r²SCAN predicts that Y3Ag3SnS8 (space group R-3m, #166) has a nearest neighbours (Sn–S) of 2.59 Å, a nearest neighbours (Y–S) of 2.71 Å and a nearest neighbours (Ag–S) of 2.77 Å.
r²SCAN predicts that ordered Ir2ZnSn0.5Ge0.5 (space group P4/mmm, #123) has a nearest neighbours (Ir–Ge) of 2.60 Å, a nearest neighbours (Ir–Zn) of 2.60 Å and a nearest neighbours (Ir–Sn) of 2.75 Å.
r²SCAN+rVV10 predicts that YZrSb (space group P4/nmm) has a nearest neighbours (Zr–Zr) of 3.03 Å, a nearest neighbours (Zr–Sb) of 3.04 Å and a nearest neighbours (Y–Sb) of 3.13 Å.
r²SCAN+rVV10 gives C16H15ClN2OS (space group P-1, #2) a nearest neighbours (H–N) of 1.02 Å, a nearest neighbours (C–H) of 1.08 Å, a nearest neighbours (C–O) of 1.23 Å, a nearest neighbours (C–N) of 1.33 Å, a nearest neighbours (C–C) of 1.38 Å and a nearest neighbours (C–S) of 1.67 Å.
r²SCAN predicts that YbAuIn (space group P-62m) has a nearest neighbours (Au–In) of 2.84 Å and a nearest neighbours (Yb–Au) of 3.08 Å.
r²SCAN gives Sc3ZnIn (space group Cmcm, #63) a nearest neighbours (Sc–Zn) of 2.93 Å and a nearest neighbours (Sc–In) of 2.97 Å.
r²SCAN+rVV10 gives CsMnScSe3 (space group Cmcm, #63) a nearest neighbours (Mn–Se) of 2.46 Å, a nearest neighbours (Sc–Se) of 2.75 Å and a nearest neighbours (Cs–Se) of 3.59 Å.
r²SCAN+rVV10 gives C2H8Cl2CuN4 (space group C2/c, #15) a nearest neighbours (N–H) of 1.03 Å, a nearest neighbours (C–H) of 1.09 Å, a nearest neighbours (N–N) of 1.14 Å, a nearest neighbours (Cu–N) of 1.99 Å and a nearest neighbours (Cu–Cl) of 2.25 Å.
r²SCAN gives K2Mo2O7 (space group P-1, #2) a nearest neighbours (Mo–O) of 1.73 Å and a nearest neighbours (K–O) of 2.62 Å.
r²SCAN predicts that Zr6AuSb2 (space group P-62m) has a nearest neighbours (Zr–Au) of 2.74 Å and a nearest neighbours (Zr–Sb) of 2.97 Å.
r²SCAN predicts that La2PdAu (space group P21/m) has a nearest neighbours (Pd–Au) of 3.08 Å and a nearest neighbours (La–Pd) of 3.10 Å.
r²SCAN predicts that NiSe (space group P42/mnm, #136) has a nearest neighbours (Ni–Se) of 2.28 Å.
r²SCAN gives CaTaGe3 (space group P63/mmc, #194) a nearest neighbours (Ge–Ge) of 2.52 Å, a nearest neighbours (Ta–Ge) of 2.63 Å and a nearest neighbours (Ca–Ge) of 3.17 Å.
r²SCAN predicts that MoNi2 (space group Cmcm, #63) has a nearest neighbours (Mo–Ni) of 2.52 Å and a nearest neighbours (Ni–Ni) of 2.52 Å.
r²SCAN+U+rVV10 predicts that LiWCl6 (space group P1, #1) has a nearest neighbours (W–Cl) of 2.25 Å and a nearest neighbours (Li–Cl) of 2.47 Å.
r²SCAN gives BaBeNpS4 (space group P21/m, #11) a nearest neighbours (Be–S) of 2.08 Å, a nearest neighbours (Np–S) of 2.67 Å and a nearest neighbours (Ba–S) of 3.07 Å.
r²SCAN predicts that BaAmO3 (space group C2/c, #15) has a nearest neighbours (Am–O) of 2.17 Å and a nearest neighbours (Ba–O) of 2.72 Å.
r²SCAN predicts that Sc3CuAu2In3 (space group P-62m, #189) has a nearest neighbours (Cu–In) of 2.65 Å, a nearest neighbours (Au–In) of 2.84 Å and a nearest neighbours (Sc–Au) of 2.92 Å.
r²SCAN predicts that TlAlCr2O8 (space group C2/m, #12) has a nearest neighbours (Cr–O) of 1.60 Å, a nearest neighbours (Al–O) of 1.88 Å and a nearest neighbours (Tl–O) of 2.87 Å.
r²SCAN gives Y2Ni3PdGa4 (space group P-4m2, #115) a nearest neighbours (Ni–Ga) of 2.34 Å, a nearest neighbours (Pd–Ga) of 2.47 Å and a nearest neighbours (Y–Ni) of 3.03 Å.
r²SCAN gives LaAuZn (space group P-6m2) a nearest neighbours (Au–Zn) of 2.66 Å and a nearest neighbours (La–Zn) of 3.27 Å.
r²SCAN+U gives YFeCrO5 (space group P21/c, #14) a nearest neighbours (Cr–O) of 1.85 Å, a nearest neighbours (Fe–O) of 1.87 Å and a nearest neighbours (Y–O) of 2.30 Å.
r²SCAN predicts that Sr2Zn(BO3)2 (space group C2/m, #12) has a nearest neighbours (B–O) of 1.37 Å, a nearest neighbours (Zn–O) of 2.07 Å and a nearest neighbours (Sr–O) of 2.59 Å.
r²SCAN predicts that BaCoIO6 (space group P312, #149) has a nearest neighbours (I–O) of 1.90 Å, a nearest neighbours (Co–O) of 1.91 Å and a nearest neighbours (Ba–O) of 2.67 Å.